Computed values

Within G₀W₀@r2SCAN (with r2SCAN's spin-orbit coupling added), BaHfSe3 (space group Pnma) is found to have a theoretical Eg^dir (G0W0+SOC) of 1.37 eV and a theoretical ΔEg (direct minus fundamental, SOC-corrected G0W0) of 0.00 eV.
AlN was studied in G₀W₀@r2SCAN, where its theoretical Eg^dir (G0W0+SOC) equals 6.37 eV and its theoretical ΔEg (direct minus fundamental, SOC-corrected G0W0) equals 0.00 eV.
BF3·HF (space group No. 2) was studied in G₀W₀@r2SCAN, where its theoretical Eg^dir (G0W0+SOC) equals 14.29 eV and its theoretical ΔEg (direct minus fundamental, SOC-corrected G0W0) equals 0.10 eV.
Within G₀W₀@r2SCAN (with r2SCAN's spin-orbit coupling added), ordered Hg0.25Cd0.75Te (space group No. 31) is found to have a theoretical Eg^dir (G0W0+SOC) of 1.06 eV and a theoretical ΔEg (direct minus fundamental, SOC-corrected G0W0) of 0.00 eV.
In2Te3 (space group No. 9) was studied in G₀W₀@r2SCAN (with r2SCAN's spin-orbit coupling added), where its theoretical Eg^dir (G0W0+SOC) equals 1.34 eV and its theoretical ΔEg (direct minus fundamental, SOC-corrected G0W0) equals 0.00 eV.
C2F3N (space group No. 160) was studied in G₀W₀@r2SCAN, where its theoretical Eg^dir (G0W0+SOC) equals 13.07 eV and its theoretical ΔEg (direct minus fundamental, SOC-corrected G0W0) equals 0.00 eV.
HgLi2SiTe4 (space group No. 82) was studied in G₀W₀@r2SCAN (with r2SCAN's spin-orbit coupling added), where its theoretical Eg^dir (G0W0+SOC) equals 2.59 eV and its theoretical ΔEg (direct minus fundamental, SOC-corrected G0W0) equals 0.07 eV.
ordered Ge0.625Si0.375O2 (space group No. 152) was studied in G₀W₀@r2SCAN (with r2SCAN's spin-orbit coupling added), where its theoretical Eg^dir (G0W0+SOC) equals 7.77 eV and its theoretical ΔEg (direct minus fundamental, SOC-corrected G0W0) equals 0.05 eV.